First-principles data

WOF(a) → WF(a) + O(a) on the W(110) facet
functional: rev-vdW-DF2
W-O bond length in the transition state (breaking bond): 3.12 Å
transition-state imaginary-mode wavenumber with immobile slab atoms, sign dropped: 169 cm-1
transition-state net Bader charge of the adsorbate: -1.17 e
change in forward activation energy on including zero-point energy: -0.03 eV

WOCl(ads) → WCl(ads) + O(ads) on Si-terminated tetragonal WSi₂(112)
functional: rev-vdW-DF2
remark: a much lower path may exist
W-O bond length in the transition state (breaking bond): 2.31 Å
transition-state imaginary-mode wavenumber with immobile slab atoms, sign dropped: 139 cm-1
transition-state net Bader charge of the adsorbate: -1.25 e
change in forward activation energy on including zero-point energy: -0.03 eV